Formula  Case  Method  Remark  Energy as two hydroxyls less that as the whole molecule [eV]
water molecule added to amorphous indium–zinc oxide (In:Zn = 2:1), either intact or as two hydroxyl groups  at a site beside a void where it rests at charge 0 as two hydroxyls, with O bonded to In at 2.26 Å, In at 2.27 Å, In at 2.31 Å, and O bonded to Zn at 1.99 Å, In at 2.18 Å, Zn at 2.25 Å  HSE06 (relaxed in HSE06)  a learned potential made the glass; not checked against measurements, and a related check on crystals missed; one site in one model; the glass itself moved as HSE06 relaxed it  -0.91